DFT results

HSE06 gives interstitial C near SiO$_{2}$ on the (0001) and (000-1) faces of 4H-SiC (6.8 Å into the 4H-SiC from interface 1, the Si face, (0001), of 4H-SiC against SiO$_{2}$, bonded to 1 C + 2 Si at charge +2, bonded to 1 C + 3 Si at charge -2) (remark: one site in one model; this method missed its lab check) a transition level above valence band of 4H-SiC (+1/0) of 1.70 eV, a transition level below conduction band of 4H-SiC (+1/0) of 1.44 eV, a transition level above valence band of amorphous SiO2 (+1/0) of 3.77 eV, a transition level below conduction band of amorphous SiO2 (+1/0) of 3.70 eV, a transition level above valence band of 4H-SiC (0/-1) of 2.39 eV and a transition level below conduction band of 4H-SiC (0/-1) of 0.75 eV.